formula; system; theory; remark; core-level Te 3d5/2 binding-energy shift (relative to Te bonded to 2 C in gaseous TeEt2) [eV]
gaseous bis(tert-butyl)tellurium (Te(tBu)2); Te atom (bonded to 2 C), free molecule; HSE06 ΔSCF on r2SCAN+rVV10 geometries; its lab check passed, but lacked some of these elements; -0.56